amorphous HfO2, reaction Hf-O + NH3 → Hf-NH2 + H-O of one molecule with one Hf-O bond, lowest found in a search over such bonds | r2SCAN+rVV10 (remark: barely checked against measurements; a learned potential made the glass; probably about 0.2 eV too low, to judge by coupled cluster on molecules; the search is unsure in glasses with a metal; the attacked bond doesn't fully break) | E(TS) − E(free molecule) − E(empty glass) 0.02 eV
bare ruthenium(0001), reaction Ru(tmm)(CO)3 → C7H5O3Ru* + H* (by C-H scission; Ru(tmm)(CO)3 = tricarbonyl(trimethylenemethane)ruthenium) at a full inhibitor layer of butanethiol (bound by BuSH → C4H9S* + ½ H2; 5.7 per nm²), 1.57 nm² cell | r2SCAN+rVV10 (remark: not checked against measurements; from a constrained structure, not a true saddle; the inhibitors move aside, over an unknown barrier) | saddle-point energy relative to the isolated reactants 4.40 eV | activation energy from the adsorbed state 4.80 eV | shift of the transition-state energy by the inhibitor, inhibited less uninhibited surface, each at its best site 8.03 eV
OH-terminated amorphous Al2O3 (7.2 OH nm⁻²), reaction MoOF4 → MoOF3* + F* (with one of the surface's OH pulled off it and onto the Mo), 1.11 nm² cell | ωB97M-V//r2SCAN+rVV10 (remark: r2SCAN+rVV10 missed its lab check on barriers; one patch of a glass that a learned potential made; the slab has a lower form) | saddle-point energy relative to the isolated reactants -0.49 eV
bare Mo(110), reaction Mo(NMe2)4 → C8H23MoN4* + H* (by C-H scission; Mo(NMe2)4 = tetrakis(dimethylamido)molybdenum) at a full inhibitor layer of bis(dimethylamino)dimethylsilane (bound by SiMe2(NMe2)2 → SiC6H17N2* + ½ H2; 2.0 per nm²), 1.54 nm² cell | r2SCAN+rVV10 (remark: not checked against measurements; the inhibitors move aside, over an unknown barrier) | saddle-point energy relative to the isolated reactants 1.08 eV | activation energy from the adsorbed state 1.63 eV | shift of the transition-state energy by the inhibitor, inhibited less uninhibited surface, each at its best site 5.02 eV